crystal  symmetry  case  theory  result
In$_2$P$_3$Cl$_3$F$_{12}$  R3  gap: G0W0  derived from HSE06, and from the Bethe-Salpeter equation (on r²SCAN's bands, from G0W0's gap), with any spin-orbit correction  first bright exciton energy with spin-orbit correction 5.50 eV
Y$_3$Ge$_7$  C2/m  -  r2SCAN  net magnetization 0.00 μ_B/atom